* amorphous InGaZnO4, Ga atom (bonded to 4 O; 3.93 Å from the defect) at an O vacancy holding two H (charge 0; as two H on metals; the missing O was bonded to 1 In, 1 Ga and 1 Zn; nearest metals Ga at 1.9 Å, Zn at 2.3 Å, In at 2.5 Å, Ga at 2.8 Å and Ga at 3.1 Å): HSE06 on r2SCAN geometries (remark: such values missed their lab check; a learned potential made the glass; includes a lasting rearrangement of the glass) ⁷¹Ga NMR quadrupolar coupling parameter C_Q -18.7 MHz
* OH-terminated α-cristobalite SiO₂(101) bearing 4.9 single Si–OH groups per square nanometer, C atom (in C10H18HfNO; bonded to 3 H and N; one of 2 alike) of the adsorbed product of the step O-Hf(C5H5)(NMe2)2* + iPrOH → O-Hf(C5H5)(NMe2)(OiPr)* + HNMe2 (earlier: HfCp(NMe2)3 binds at O-H and loses NMe2 as HNMe2), coverage = 0.61/nm2: r2SCAN+rVV10 (remark: the product may have lower forms) shortest C–H bond 1.09 angstrom, longest C–H bond length 1.10 angstrom, C–N bond length 1.45 angstrom, height along the surface normal, measured from the adsorbate-free slab's topmost heavy atom 1.7 angstrom